## C8H10O4 (P21/c)
r2SCAN+rVV10 results
distance to the next valence band: 0.00 eV

## dysprosium oxysulfide (P-3m1, No. 164)
DFT (r2SCAN) results
mean Bader charge (Dy): 2.11 e
mean Bader charge (O): -1.41 e
mean Bader charge (S): -1.40 e